Compound, Symmetry, Case, Functional, Result
Mg2AsI, P3m1, "(11-20) surface, 6.2 Å film", SCAN, E_vac − E_CBM 3.80 eV
rhombohedral CrCl3, R-3, "sheet, 1 layer", LAK, IP 7.67 eV